Simulation summary

compound & space group & system & theory & result \\
\hline
In3Ga2AlAs3N3 & P3m1 & - & PET-MAD-S 1.6 (machine-learned potential) & elastic constant C44 34.11 GPa; highest zone-centre vibration of the computed cell 704.5 cm⁻¹; energy of mixing from In3Ga2AlAs6 and In3Ga2AlN6 in the P3m1 structure 253.9 meV/atom \\
1T-TiSe₂ & P3̄m1 & 2D form, 4 ML & DFT (LDA) & cleavage energy 0.33 J/m² \\
InGaPAs & Cm & V_P× defect (next to 4 Ga), supercell size: 36 atoms & DFT (r2SCAN) & calculated widest gap near the Fermi level 0.394 eV; calculated gap between filled and empty levels 0.000 eV \\
LaTh3Zn2 & Fmm2 & (110) surface, 4.8 Å film & PET-MAD-S 1.6 (machine-learned potential) & surface energy 1.08 J/m² \\
Al & Fm-3m & In substituting for Al, 12.5% In & DFT (r2SCAN) & density of states within about 0.4 eV of the Fermi level 0.383 states/eV per atom \\
Ta₂F & Fmmm & - & DFT (r2SCAN) & lattice constant a 3.398 Å; lattice constant b 4.288 Å; lattice constant c 13.16 Å \\
MoGeSi & Cmmm & (010) slab, 16.2 Å thick film & DFT (PBE) & mean distance to the nearest neighbour 2.600 Å; distance between the film's outermost nuclei 15.29 Å; shortest distance between two atoms 2.416 Å \\
Mg₂ZrO₄ & Imma & La_Zr defect, site fraction 1/4 & DFT (r2SCAN) & net spin moment of the cell 1 μB; largest spin moment on one atom 0.345 μB \\